Simulation summary

Sc2CF2 (P-3m1) by LDA (remark: without LO-TO splitting) → highest phonon wavenumber at q = 0 (without LO–TO splitting) 663 1/cm
γ-GaSe (R3m), +1.5% shear strain between [11-20] and [1-100] by PET-OMAD-S+D3(BJ) (machine-learned potential) (remark: without LO-TO splitting) → highest phonon wavenumber at q = 0 (without LO–TO splitting) 307 1/cm [measured: unstrained GaSe (γ, R3m): highest zone-centre phonon = 307.4 cm⁻¹ (single crystal, 298 K, A1 mode, Raman scattering)]
Na3In3SeS5 (P31m) by HSE06 (remark: without LO-TO splitting) → highest phonon wavenumber at q = 0 (without LO–TO splitting) 284 1/cm
NaScW2O8 (I-4) by PBEsol (remark: without LO-TO splitting) → highest phonon wavenumber at q = 0 (without LO–TO splitting) 896 1/cm
TiPtSe4 (P-3m1) by r2SCAN+D3(BJ) (remark: without LO-TO splitting) → highest phonon wavenumber at q = 0 (without LO–TO splitting) 298 1/cm
TaAgCu4 (F-43m) by HISS (remark: without LO-TO splitting) → highest phonon wavenumber at q = 0 (without LO–TO splitting) 358 1/cm
Ta6CN2 (P-31m) by HSE06 (remark: without LO-TO splitting) → highest phonon wavenumber at q = 0 (without LO–TO splitting) 715 1/cm
fluorite-type PtSn2, +2.4% biaxial strain in the (110) plane by r2SCAN (remark: without LO-TO splitting) → highest phonon wavenumber at q = 0 (without LO–TO splitting) 144 1/cm
ScCdPt4 (F-43m) by MACE-MPA-0 (machine-learned potential) (remark: without LO-TO splitting) → highest phonon wavenumber at q = 0 (without LO–TO splitting) 240 1/cm
In4S2Te3Se (P1), -2% biaxial strain in the (010) plane by HSE06 (remark: without LO-TO splitting) → highest phonon wavenumber at q = 0 (without LO–TO splitting) 344 1/cm
ZrMoSiGe (Pmm2) by PET-OMAD-S (machine-learned potential) (remark: doubtful: it relaxed to a cell whose proportions differ from the given one's by over 8%; without LO-TO splitting) → highest phonon wavenumber at q = 0 (without LO–TO splitting) 407 1/cm
MgCo2P2 (I4/mmm) by SevenNet-l3i5 (machine-learned potential) (remark: without LO-TO splitting) → highest phonon wavenumber at q = 0 (without LO–TO splitting) 438 1/cm